Crystal	Space group	Case	Method	Isotropic ¹¹B hyperfine coupling constant [MHz]	Dipolar hyperfine coupling T of ¹¹B (A∥ = a_iso + 2T) [MHz]	e²qQ/h for ¹¹B [MHz]	Voronoi atomic spin population ρ [electrons]
h-boron nitride	P63/mmc, hexagonal	complex formed by a Si atom occupying a B lattice site and a C atom occupying a B lattice site, at the measured lattice, charge +1, spin 1/2, about C1 symmetry, nucleus: B with 3 N at 1.41 to 1.51 Å, 2.62 Å from the atom with the most spin	PBEsol on HSE06 geometries	-2.15	-0.58	3.25	0.005